Measurements on Ag2BaS4Sn (I222) find a density of 4.994 g/cm³ (orthorhombic, directly measured density). Calculations on Ag₂BaS₄Sn in I222, No. 23 with r²SCAN+rVV10 yield a ρ of 5.04 g/cm³, an energy above the convex hull of competing phases of -30 meV per atom and a cohesive energy of 3.97 eV atom⁻¹.

With DFT (r2SCAN), we obtain for LaLi₃Sb₂ in P3̄m1, No. 164 a ρ of 4.80 g/cm³ and a cohesive energy of 3.33 eV atom⁻¹.

Calculations on Au₅CdPt in Cm, No. 8 with DFT (r2SCAN) yield a ρ of 17.60 g/cm³, an energy above the convex hull of competing phases of 36 meV per atom, a cohesive energy of 3.50 eV atom⁻¹ and a total density of states (TDOS) at E_F of 0.31 per eV per atom.

Calculations on In₄KNi in P4/nbm, No. 125 with DFT (r2SCAN) yield a ρ of 5.48 g/cm³, a cohesive energy of 2.62 eV atom⁻¹ and a total density of states (TDOS) at E_F of 0.46 per eV per atom.

With DFT (r2SCAN), we obtain for BLiO₁₂Si₅ in P1, No. 1 a ρ of 1.58 g/cm³, an energy above the convex hull of competing phases of 73 meV per atom and a cohesive energy of 6.29 eV atom⁻¹.

Calculations on Pd₂Sr₂Tl in Immm, No. 71 with DFT (r2SCAN) yield a ρ of 7.55 g/cm³, an energy above the convex hull of competing phases of 29 meV per atom, a cohesive energy of 3.37 eV atom⁻¹ and a total density of states (TDOS) at E_F of 0.48 per eV per atom.

Calculations on ordered Hf₀.₅Zr₀.₅Ge in P2₁/c, No. 14 with DFT (r2SCAN) yield a ρ of 9.33 g/cm³, an energy above the convex hull of competing phases of 14 meV per atom, a cohesive energy of 5.75 eV atom⁻¹ and a total density of states (TDOS) at E_F of 0.16 per eV per atom.

Experiment gives Ca2H6Ru (Fm-3m) a density of 3.32 g/cm³ (fluorite-type metal lattice). Calculations on Ca₂H₆Ru in Fm3̄m, No. 225 with r²SCAN+rVV10 yield a ρ of 3.40 g/cm³, an energy above the convex hull of competing phases of -257 meV per atom and a cohesive energy of 3.52 eV atom⁻¹.

With r²SCAN+D4, we obtain for CuIKr in P4/nmm, No. 129 a ρ of 4.52 g/cm³ and an energy above the convex hull of competing phases of 32 meV per atom.

With DFT (r2SCAN), we obtain for Al₆SmTh in P6̄m2, No. 187 a ρ of 5.42 g/cm³, an energy above the convex hull of competing phases of -5 meV per atom and a total density of states (TDOS) at E_F of 0.16 per eV per atom.

With DFT (PBE), we obtain for BaPtSi₃ in I4mm, No. 107 a ρ of 6.96 g/cm³, an energy above the convex hull of competing phases of -40 meV per atom, a cohesive energy of 4.84 eV atom⁻¹ and a total density of states (TDOS) at E_F of 0.34 per eV per atom.

Calculations on tantalum oxytrifluoride in Cmcm, No. 63 with r²SCAN+rVV10 yield a ρ of 6.60 g/cm³, an energy above the convex hull of competing phases of -46 meV per atom and a cohesive energy of 6.21 eV atom⁻¹.

With DFT (r2SCAN), we obtain for Th3Au in P4/mmm a ρ of 12.64 g/cm³, a cohesive energy of 5.62 eV atom⁻¹ and a total density of states (TDOS) at E_F of 0.89 per eV per atom.

Calculations on Ge₂O₆Pb in P3̄1m, No. 162 with r²SCAN+rVV10 yield a ρ of 7.73 g/cm³, an energy above the convex hull of competing phases of 6 meV per atom and a cohesive energy of 4.76 eV atom⁻¹.

Calculations on TlNiF7 in P21 with r²SCAN+U yield a ρ of 6.02 g/cm³ and an energy above the convex hull of competing phases of 14 meV per atom.

With HSE06+D3, we obtain for Cl₁₂Hg₃Li₂Pb in C2/m, No. 12 a ρ of 4.67 g/cm³.

With DFT (r2SCAN), we obtain for ErGa2Al2 in I4/mmm a ρ of 6.48 g/cm³, an energy above the convex hull of competing phases of 35 meV per atom and a total density of states (TDOS) at E_F of 0.41 per eV per atom.

Calculations on CoV in P4/mmm, No. 123 with DFT (PBE) yield a ρ of 7.79 g/cm³, an energy above the convex hull of competing phases of 50 meV per atom, a cohesive energy of 5.35 eV atom⁻¹ and a total density of states (TDOS) at E_F of 1.09 per eV per atom.

Calculations on Na8O3(O2) in Cmmm with DFT (r2SCAN) yield a ρ of 2.44 g/cm³ and a cohesive energy of 3.02 eV atom⁻¹.

Calculations on CsPt in Cmcm with DFT (PBE) yield a ρ of 7.17 g/cm³, an energy above the convex hull of competing phases of -35 meV per atom, a cohesive energy of 3.19 eV atom⁻¹ and a total density of states (TDOS) at E_F of 0.65 per eV per atom.

Calculations on Al₃SiU in Cmmm, No. 65 with DFT (r2SCAN) yield a ρ of 6.41 g/cm³, an energy above the convex hull of competing phases of 40 meV per atom, a cohesive energy of 4.39 eV atom⁻¹ and a total density of states (TDOS) at E_F of 0.57 per eV per atom.

Calculations on Cl₃TlZn in Pnma, No. 62 with r²SCAN+rVV10 yield a ρ of 5.30 g/cm³, an energy above the convex hull of competing phases of 7 meV per atom and a cohesive energy of 2.95 eV atom⁻¹.

Experiment gives ThOTe (P4/nmm) a density of 9.72 g/cm³ (PbFCl type, X-ray density, X-ray diffraction). With r²SCAN+rVV10, we obtain for ThOTe in P4/nmm a ρ of 9.58 g/cm³, an energy above the convex hull of competing phases of -97 meV per atom and a cohesive energy of 6.84 eV atom⁻¹.

Experimentally, BiOCl (P4/nmm) has a density of 7.72 g/cm³ (bismoclite). Calculations on tetragonal bismuth oxychloride with DFT (r2SCAN) yield a ρ of 7.52 g/cm³, an energy above the convex hull of competing phases of -98 meV per atom and a cohesive energy of 3.56 eV atom⁻¹.